Computed values

1. Al-doped polar orthorhombic HfO2 (Pca2₁) with Al on 6.25% of cation sites and charge-compensating vacancies on 1.56% of O sites, (001) film at +1% biaxial strain, one quasi-random Hf30Al2O63 cell, lowest unconstrained path found for polarization reversal in 32 formula units: PBEsol (remark: not checked against measurements) switching barrier 36.7 meV per formula unit
2. wurtzite-type Ga0.75Sc0.25N with lanthanum substituted on 8.33% of the cation sites, stress-free, one quasi-random Ga32Sc12La4N48 cell, uniform polarization reversal through the layered hexagonal structure: PBEsol (remark: not checked against measurements) switching barrier 230.2 meV per formula unit, energy of the reversed state relative to the start, with the dopants left in place 10.7 meV per formula unit, spontaneous polarization (half the charge switched along c) 112.9 μC/cm²
3. La–Ti co-doped polar o-phase Hf0.5Zr0.5O2 (Pca2_1) with La on 6.25% and Ti on 3.12% of cation sites, compensated by vacancies on 1.56% of O sites, stress-free, one quasi-random Zr15Hf14La2TiO63 cell, uniform polarization reversal with the polar and spacer layers swapping roles: HSE06 on r2SCAN+rVV10 geometries (remark: not checked against measurements) switching barrier 33.4 meV per formula unit
4. Hf0.5Zr0.5O2 in the polar orthorhombic Pca2_1 phase, (001) film at 0% biaxial strain, one quasi-random Hf16Zr16O64 cell, uniform polarization reversal through the tetragonal structure: PBEsol (remark: not checked against measurements) switching barrier 61.8 meV per formula unit, spontaneous polarization (half the charge switched along c) 54.5 μC/cm²
5. Y–Ga co-doped polar o-phase Hf0.5Zr0.5O2 (Pca2_1) with Y on 6.25% and Ga on 6.25% of cation sites, compensated by vacancies on 3.12% of O sites, stress-free, one quasi-random Hf14Zr14Y2Ga2O62 cell, uniform polarization reversal with oxygen crossing the cation planes, through Pbcm: r²SCAN (remark: not checked against measurements) switching barrier 156.0 meV per formula unit, energy of the reversed state relative to the start, with the dopants left in place 47.3 meV per formula unit, spontaneous polarization (half the charge switched along c) 72.1 μC/cm²
6. La-doped polar orthorhombic Hf0.5Zr0.5O2 (Pca2₁) with La on 6.25% of cation sites and charge-compensating vacancies on 1.56% of O sites, (111) film at +1% biaxial strain, one quasi-random Hf15Zr15La2O63 cell, uniform polarization reversal through the tetragonal structure: LDA (remark: not checked against measurements; the tetragonal structure is no minimum here, so the path may pass by others) switching barrier 51.2 meV per formula unit, energy of the reversed state relative to the start, with the dopants left in place 35.4 meV per formula unit, spontaneous polarization (half the charge switched along c) 47.6 μC/cm²
7. wurtzite-type GaN with scandium substituted on 41.7% of the cation sites, (0001) film at +2% biaxial strain, one quasi-random Ga28Sc20N48 cell, lowest unconstrained path found for polarization reversal in 48 formula units: HSE06 on r2SCAN+rVV10 geometries (remark: not checked against measurements) switching barrier 58.1 meV per formula unit
8. wurtzite Ga0.75Sc0.25N with Al on 25% of the cation sites, stress-free, one quasi-random Ga24Sc12Al12N48 cell, uniform polarization reversal through the layered hexagonal structure: PBEsol (remark: not checked against measurements) switching barrier 196.9 meV per formula unit, energy of the reversed state relative to the start, with the dopants left in place 1.7 meV per formula unit
9. wurtzite-type Al0.75Sc0.25N with gallium substituted on 16.7% of the cation sites, (0001) film at -2% biaxial strain, one quasi-random Al28Sc12Ga8N48 cell, uniform polarization reversal through the layered hexagonal structure: LDA (remark: not checked against measurements) switching barrier 452.7 meV per formula unit, energy of the reversed state relative to the start, with the dopants left in place 4.1 meV per formula unit
10. Al–Gd co-doped polar o-phase HfO2 (Pca2_1) with Al on 3.12% and Gd on 3.12% of cation sites, compensated by vacancies on 1.56% of O sites, stress-free, one quasi-random Hf30AlGdO63 cell, lowest unconstrained path found for polarization reversal in 32 formula units: r2SCAN+rVV10 (remark: not checked against measurements) switching barrier 44.0 meV per formula unit
11. polar orthorhombic (Pca21) ZrO2 with Lu on 3.12% of the cation sites and Nb on 3.12% of the cation sites, stress-free, one quasi-random Zr30LuNbO64 cell, uniform polarization reversal through the tetragonal structure: r2SCAN+rVV10 (remark: not checked against measurements) switching barrier 39.2 meV per formula unit, energy of the reversed state relative to the start, with the dopants left in place -1.3 meV per formula unit, spontaneous polarization (half the charge switched along c) 53.6 μC/cm²
12. polar orthorhombic (Pca21) ZrO2 with 6.25% Ce on the cation sites, the dopants filling adjacent cation planes in turn, normal to the b axis, stress-free, Zr30Ce2O64 cell, lowest unconstrained path found for polarization reversal in 32 formula units: LDA (remark: not checked against measurements; its saddle is one of uniform reversal) switching barrier 24.1 meV per formula unit